Task: estimate the HSE06 on r²SCAN geometries result for ZnSe (space group F-43m) doped with P to 1.4×10²¹ cm⁻³ (6.25% substitution of Se) (periodic dopants in charge state q = 0, undoped lattice parameters from r2SCAN, w/o SOC) (remark: not checked against measurements).
Answer: doping-induced shift of the lowest VBM-derived level -0.594 eV, spectral weight of the lowest sublevel of the split valence band edge 8 %, doping-induced shift of the second-lowest sublevel of the split valence band edge 0.214 eV and weight of the second-lowest split VBM level in the spectral function 90 %

Task: estimate the HSE06 on r²SCAN geometries result for Si₃Ge (space group P-4m2) with 12.5% of the Ge atoms replaced by Tl (1.5×10²¹ cm⁻³) (long-range-ordered alloy, regularly spaced neutral dopants, constrained to the pristine r2SCAN cell, no SO coupling) (remark: not checked against measurements).
Answer: doping-induced shift of the lowest VBM-derived level -0.841 eV, spectral weight of the lowest sublevel of the split valence band edge 15 %, doping-induced shift of the second-lowest sublevel of the split valence band edge 0.362 eV and weight of the second-lowest split VBM level in the spectral function 82 %

Q: What does HSE06 on r²SCAN geometries give for germanium-doped diamond (Fd-3m, 3.12% of C sites substituted, 5.5×10²¹ cm⁻³) (periodic dopants in charge state q = 0, undoped lattice parameters from r2SCAN, w/o SOC) (remark: not checked against measurements)?
A: The doping-induced shift of the lowest VBM-derived level is -2.058 eV, the spectral weight of the lowest sublevel of the split valence band edge is 10 %, the doping-induced shift of the second-lowest sublevel of the split valence band edge is 0.342 eV and the weight of the second-lowest split VBM level in the spectral function is 85 %.

Q: What does LAK on r²SCAN geometries give for Mg-doped AlP (F-43m, 7.6×10²⁰ cm⁻³, 3.12% of Al sites substituted) (periodic dopants in charge state q = 0, undoped lattice parameters from r2SCAN, w/o SOC) (remark: not checked against measurements)?
A: The doping-induced shift of the lowest VBM-derived level is -0.390 eV, the spectral weight of the lowest sublevel of the split valence band edge is 10 %, the doping-induced shift of the second-lowest sublevel of the split valence band edge is 0.092 eV and the weight of the second-lowest split VBM level in the spectral function is 89 %.

Task: estimate the HSE06 on r²SCAN+rVV10 geometries result for 2H-phase MoTe₂ (P63/mmc) with 6.25% substitution of O for Te (dopant density 1.6×10²¹ cm⁻³) (layered crystal in bulk form, neutral dopant superlattice, r2SCAN+rVV10 cell parameters of the undoped host, SOC excluded) (remark: not checked against measurements).
Answer: doping-induced shift of the lowest VBM-derived level -0.479 eV, spectral weight of the lowest sublevel of the split valence band edge 26 %, doping-induced shift of the second-lowest sublevel of the split valence band edge 0.326 eV and weight of the second-lowest split VBM level in the spectral function 62 %

Q: What does TASK on r²SCAN geometries give for gallium-doped diamond (Fd-3m, 3.12% of C sites substituted, 5.5×10²¹ cm⁻³) (periodic dopants in charge state q = 0, undoped lattice parameters from r2SCAN, w/o SOC) (remark: not checked against measurements; its carriers are neither clearly free nor bound; the valence band edge is ill-defined)?
A: The doping-induced shift of the lowest VBM-derived level is -1.667 eV, the spectral weight of the lowest sublevel of the split valence band edge is 26 %, the doping-induced shift of the second-lowest sublevel of the split valence band edge is 0.945 eV and the weight of the second-lowest split VBM level in the spectral function is 67 %.

Q: What does TASK on r²SCAN geometries give for c-SrTiO₃:Nb (Pm-3m) with Nb_Ti on 6.25% of Ti sites, 1.0×10²¹ cm⁻³ (periodic dopants in charge state q = 0, undoped lattice parameters from r2SCAN, w/o SOC) (remark: not checked against measurements; forms that distort the whole host were lower)?
A: The doping-induced shift of the lowest VBM-derived level is -0.174 eV, the spectral weight of the lowest sublevel of the split valence band edge is 13 %, the doping-induced shift of the second-lowest sublevel of the split valence band edge is -0.062 eV and the weight of the second-lowest split VBM level in the spectral function is 87 %.

Task: estimate the r2SCAN result for 4H-SiC (P63mc) with Tl on 1.56% of the C sites (7.6×10²⁰ cm⁻³) (periodic array of neutral dopants, site beside 4 Si (hexagonal), at the undoped r2SCAN lattice, site symmetry 3m, no spin-orbit coupling) (remark: not checked against measurements; another form is close in energy, and other methods may prefer it).
Answer: doping-induced valence-band-edge shift ΔE_v for the lowest split component (majority spin) -0.119 eV, spectral weight of the lowest level of the split valence band edge (majority spin) 86 %, shift of the second-lowest majority-spin VBM-derived level upon doping 1.523 eV and majority-spin spectral weight of the second-lowest level of the split valence band edge 9 %

Task: estimate the LAK on r²SCAN geometries result for Ge (Fd-3m) with Zn on 0.781% of the Ge sites (3.4×10²⁰ cm⁻³) (periodic array of neutral dopants, at the undoped r2SCAN lattice, no spin-orbit coupling, conduction band edge taken at L) (remark: not checked against measurements).
Answer: doping-induced shift of the lowest VBM-derived level -0.461 eV, spectral weight of the lowest sublevel of the split valence band edge 12 %, doping-induced shift of the second-lowest sublevel of the split valence band edge 0.144 eV and weight of the second-lowest split VBM level in the spectral function 87 %

Q: What does r2SCAN give for Si3Ge (P-4m2) with Tl on 2.08% of the Si sites (7.5×10²⁰ cm⁻³) (ordered alloy, periodic array of neutral dopants, site beside 2 Si and 2 Ge, at the undoped r2SCAN lattice, site symmetry mm2, no spin-orbit coupling) (remark: not checked against measurements; another form is close in energy, and other methods may prefer it)?
A: The doping-induced shift of the lowest VBM-derived level is -0.744 eV, the spectral weight of the lowest sublevel of the split valence band edge is 7 %, the doping-induced shift of the second-lowest sublevel of the split valence band edge is 0.147 eV, the weight of the second-lowest split VBM level in the spectral function is 44 %, the shift on doping of the third-lowest level of the split valence band edge is 0.219 eV and the third-lowest split VB-edge level spectral weight is 41 %.

Q: What does r2SCAN give for GaN (P63mc) with Sn on 2.78% of the N sites (1.2×10²¹ cm⁻³) (periodic array of neutral dopants, at the undoped r2SCAN lattice, no spin-orbit coupling) (remark: not checked against measurements)?
A: The doping-induced valence-band-edge shift ΔE_v for the lowest split component (majority spin) is -0.119 eV, the spectral weight of the lowest level of the split valence band edge (majority spin) is 79 %, the shift of the second-lowest majority-spin VBM-derived level upon doping is 1.621 eV and the majority-spin spectral weight of the second-lowest level of the split valence band edge is 11 %.

Q: What does r2SCAN give for O-doped AlSb (F-43m, 2.7×10²⁰ cm⁻³, 1.56% of Sb sites substituted) (neutral dopant superlattice, lattice fixed at the undoped r2SCAN+rVV10 value, 3m site, without SOC) (remark: not checked against measurements)?
A: The doping-induced valence-band-edge shift ΔE_v for the lowest split component (majority spin) is -0.068 eV, the spectral weight of the lowest level of the split valence band edge (majority spin) is 14 %, the shift of the second-lowest majority-spin VBM-derived level upon doping is -0.020 eV, the majority-spin spectral weight of the second-lowest level of the split valence band edge is 62 %, the majority-spin doping shift of the third-lowest VBM split level is 0.054 eV and the percentage spectral weight of the third-lowest split VBM level, majority-spin channel is 17 %.

Task: estimate the HSE06 on r²SCAN geometries result for heavily doped InGaZnO₄ (R3m) in which 3.1×10²¹ antimony atoms per cm³ replace 25% of the zinc atoms (structure with Ga and Zn occupying different layers, periodically repeated neutral dopant, undoped r2SCAN lattice parameters, site symmetry 1, scalar-relativistic) (remark: not checked against measurements; the host is distorted throughout the cell; another form is close in energy, and other methods may prefer it; the valence band edge is ill-defined).
Answer: doping-induced shift of the lowest VBM-derived level -0.381 eV, spectral weight of the lowest sublevel of the split valence band edge 13 %, doping-induced shift of the second-lowest sublevel of the split valence band edge -0.041 eV, weight of the second-lowest split VBM level in the spectral function 11 %, shift on doping of the third-lowest level of the split valence band edge 0.771 eV and third-lowest split VB-edge level spectral weight 8 %

Q: What does LAK on r²SCAN geometries give for GaAs (F-43m) with Mn on 3.12% of the Ga sites (6.9×10²⁰ cm⁻³) (periodic array of neutral dopants, at the undoped r2SCAN lattice, site symmetry -43m, no spin-orbit coupling) (remark: not checked against measurements)?
A: The doping-induced valence-band-edge shift ΔE_v for the lowest split component (majority spin) is -0.509 eV, the spectral weight of the lowest level of the split valence band edge (majority spin) is 20 %, the shift of the second-lowest majority-spin VBM-derived level upon doping is 0.260 eV and the majority-spin spectral weight of the second-lowest level of the split valence band edge is 78 %.

Q: What does TASK on r²SCAN geometries give for wurtzite-structure CdS (P6₃mc) with an Al concentration of 1.2×10²¹ cm⁻³, i.e. 6.25% of the Cd replaced (neutral dopants in a periodic supercell, lattice constants fixed at the undoped r2SCAN+rVV10 values, without SOC) (remark: not checked against measurements)?
A: The doping-induced shift of the lowest VBM-derived level is -0.568 eV, the spectral weight of the lowest sublevel of the split valence band edge is 8 %, the doping-induced shift of the second-lowest sublevel of the split valence band edge is -0.064 eV and the weight of the second-lowest split VBM level in the spectral function is 80 %.

Q: What does HSE06 on r²SCAN geometries give for heavily doped InGaZnO₄ (R3m) in which 3.1×10²¹ boron atoms per cm³ replace 25% of the zinc atoms (ordered uncharged dopants of point symmetry m, crystal with separate gallium and zinc layers, r2SCAN-optimized lattice of the undoped material, spin-orbit effects ignored) (remark: not checked against measurements; the host is distorted throughout the cell; another form is close in energy, and other methods may prefer it; the valence band edge is ill-defined)?
A: The doping-induced shift of the lowest VBM-derived level is -0.330 eV, the spectral weight of the lowest sublevel of the split valence band edge is 7 %, the doping-induced shift of the second-lowest sublevel of the split valence band edge is 0.033 eV and the weight of the second-lowest split VBM level in the spectral function is 35 %.